{"formula": "TiLaSbO6", "sg": "P312", "xc": "G₀W₀@r²SCAN, before the exciton", "calculated G0W0 band gap without excitonic effects [eV]": 5.23}
{"formula": "CuKO2", "sg": "Cmcm", "xc": "G₀W₀@r²SCAN, before the exciton", "calculated G0W0 band gap without excitonic effects [eV]": 3.26}
{"formula": "ZnMg3O4", "sg": "Pm-3m", "xc": "G₀W₀@r²SCAN, before the exciton", "calculated G0W0 band gap without excitonic effects [eV]": 5.11}
{"formula": "Al2CS", "sg": "Pna21", "xc": "G₀W₀@r²SCAN, before the exciton", "calculated G0W0 band gap without excitonic effects [eV]": 4.13}
{"formula": "AlSi2B4O5N4(OH)", "sg": "P-1", "xc": "G₀W₀@r²SCAN, before the exciton", "calculated G0W0 band gap without excitonic effects [eV]": 6.26}
{"formula": "DyI3O9", "sg": "P21/c", "xc": "G₀W₀@r²SCAN, before the exciton", "remark": "4f levels left out", "calculated G0W0 band gap without excitonic effects [eV]": 5.72}
{"formula": "MoBeO4", "sg": "I-4", "xc": "G₀W₀@r²SCAN, before the exciton", "calculated G0W0 band gap without excitonic effects [eV]": 7.15}
{"formula": "Ruddlesden-Popper TiSr2O4", "xc": "G₀W₀@r²SCAN, before the exciton", "calculated G0W0 band gap without excitonic effects [eV]": 4.01}